Q: What does r2SCAN+rVV10 give for La3Bi2Se(10-13) (No. 164)?
A: The work function φ is 3.10 eV.

Task: estimate the r2SCAN result for the (001) surface of Cu2Au5 (C2/c).
Answer: work function φ 4.99 eV

Q: What does PBEsol give for Ba5Ge3(112) (No. 130)?
A: The work function φ is 1.99 eV.

Task: estimate the r2SCAN result for Nb3IrAl2(10-10) (No. 191).
Answer: work function φ 4.37 eV

Q: What does r2SCAN give for Zr3Ni(110) (No. 62) (spin-unpolarized)?
A: The work function φ is 3.95 eV.

Task: estimate the r2SCAN+rVV10 result for NiIrGa2(331) (No. 225) (spin-unpolarized).
Answer: work function φ 4.79 eV

Task: estimate the r2SCAN result for the (111) face of triiron silicide (Fe3Si) (No. 221).
Answer: work function φ 4.77 eV

Q: What does r2SCAN give for Y3Pd4(41-50) (No. 148)?
A: The work function φ is 3.35 eV.

Task: estimate the r2SCAN result for CoNi2B(122) (No. 62).
Answer: work function φ 4.82 eV

Q: What does r2SCAN give for Cu3O4(11-1) (No. 2)?
A: The work function φ is 6.11 eV.

Q: What does r2SCAN+rVV10 give for LiPt2Al(213) (No. 139)?
A: The work function φ is 4.26 eV.

Q: What does r2SCAN give for the (010) face of tungsten diboride (WB2) (No. 59)?
A: The work function φ is 4.64 eV.

Task: estimate the PBEsol result for La2Au(013) (No. 62).
Answer: work function φ 3.00 eV

Task: estimate the r2SCAN result for Mn2Cu2In3(100) (No. 62).
Answer: work function φ 4.09 eV

Task: estimate the r2SCAN+rVV10 result for CsThRu4Si2P2(001) (No. 123).
Answer: work function φ 1.39 eV

Task: estimate the r2SCAN result for SrIrGa4(012) (No. 51).
Answer: work function φ 3.82 eV

Task: estimate the r2SCAN+rVV10 result for VMo2N5(001) (No. 63).
Answer: work function φ 4.90 eV

Q: What does LDA give for La2TbAu2As4(11-3) (No. 12)?
A: The work function φ is 4.27 eV.

Task: estimate the r2SCAN result for BaPtSn2(010) (No. 63).
Answer: work function φ 1.99 eV

Task: estimate the r2SCAN result for Ra2Zr6N9(100) (No. 14).
Answer: work function φ 2.62 eV

Task: estimate the PBEsol result for TiGe(211) (No. 62).
Answer: work function φ 4.14 eV

Task: estimate the r2SCAN result for the (110) surface of Nb5Se4 (I4/m).
Answer: work function φ 3.73 eV

Q: What does r2SCAN give for KHfTi2N4(001) (No. 11)?
A: The work function φ is 2.56 eV.

Task: estimate the r2SCAN result for ReRu2Ir(110) (No. 63).
Answer: work function φ 4.91 eV